Computed values

When monoclinic Al1 Bi2 Mg1 O6 (space group P2$_{1}$/c) is calculated with DFT (r2SCAN), the log-log slope of magnetic moment versus volume is 12.6 and the modulus of hydrostatic compression is 155 GPa.
When orthorhombic AuCoTi$_3$ (space group Cmcm) is calculated with DFT (r2SCAN), the log-log slope of magnetic moment versus volume is 1.98 and the modulus of hydrostatic compression is 138 GPa.
We ran DFT (r2SCAN) on monoclinic C$_2$Cr$_2$Mn$_3$ (space group C2/c) and found that its log-log slope of magnetic moment versus volume is 1.61 and its modulus of hydrostatic compression is 144 GPa.
When orthorhombic Au1 Te2 Y6 (space group Pnma) is calculated with r2SCAN+rVV10, the log-log slope of magnetic moment versus volume is 2.60 and the modulus of hydrostatic compression is 62.9 GPa.
We ran r2SCAN+rVV10 on monoclinic Ni$_2$Te$_3$Zr (space group P2$_1$/m) and found that its log-log slope of magnetic moment versus volume is 4.46 and its modulus of hydrostatic compression is 28.2 GPa.
We ran r2SCAN+U on CeGaO3 (space group Pnma) and found that its log-log slope of magnetic moment versus volume is 0.05 and its modulus of hydrostatic compression is 182 GPa.
When monoclinic MnNbSe$_4$ (space group P2/m) is calculated with r2SCAN+rVV10, the log-log slope of magnetic moment versus volume is 0.65 and the modulus of hydrostatic compression is 30.8 GPa.
When Sr6CrRu2O12 (space group C2/m) is calculated with r2SCAN+U, the log-log slope of magnetic moment versus volume is 0.67 and the modulus of hydrostatic compression is 129 GPa.
When monoclinic Pd$_7$Pt$_3$ (space group C2/m) is calculated with DFT (r2SCAN), the log-log slope of magnetic moment versus volume is 4.31 and the modulus of hydrostatic compression is 204 GPa.
We ran DFT (r2SCAN) on monoclinic Al$_3$Mn$_2$Si$_2$ (space group Cm) and found that its log-log slope of magnetic moment versus volume is 12.2 and its modulus of hydrostatic compression is 123 GPa.
When YRhBi2 (space group P4/nmm) is calculated with r2SCAN+rVV10, the log-log slope of magnetic moment versus volume is 1.68 and the modulus of hydrostatic compression is 76.0 GPa.
We ran r2SCAN+U+rVV10 on monoclinic O$_{20}$P$_4$V$_3$W (space group P2) and found that its log-log slope of magnetic moment versus volume is 0.04 and its modulus of hydrostatic compression is 52.1 GPa.
When rhombohedral Co$_9$Ti$_2$Zr (space group R-3m) is calculated with DFT (r2SCAN), the log-log slope of magnetic moment versus volume is 1.32 and the modulus of hydrostatic compression is 176 GPa.
We ran DFT (r2SCAN) on orthorhombic CoCu$_5$Sc$_6$ (space group Immm) and found that its log-log slope of magnetic moment versus volume is 1.89 and its modulus of hydrostatic compression is 94.6 GPa.
When rhombohedral Cr$_2$HfS$_6$Sc (space group R3) is calculated with DFT (r2SCAN), the log-log slope of magnetic moment versus volume is 0.33 and the modulus of hydrostatic compression is 89.7 GPa.
We ran r2SCAN+rVV10 on tetragonal BiLa$_2$SbSc$_2$ (space group I4mm) and found that its log-log slope of magnetic moment versus volume is 0.44 and its modulus of hydrostatic compression is 62.0 GPa.